| crystal | symmetry | case | method | theoretical bandgap energy [eV] |
|---|---|---|---|---|
| tetragonal Fr2NaLiTe2 | P-4m2 | - | TASK | 4.16 |
| hexagonal LaPdP (11-20) | P63/mmc | 6.3 Å slab | HISS | 0.50 |
| ZrTiMoO6 | P1 | - | r2SCAN | 0.00 |
| tetragonal CsKAg2F6 | I422 | - | LAK | 0.00 |
| orthorhombic GaAl2PAs2 (100) | Immm | 7.2 Å slab | HSE06 | 0.00 |
| Ba4CaZn | P4/mmm | (101) surface, 8.0 Å film | r2SCAN | 0.00 |
| monoclinic Ni2AlB2 | P2/m | - | vdW-DF | 0.00 |
| IrAlO4 | Cmmm | (100) surface, 6.2 Å film | LDA | 0.00 |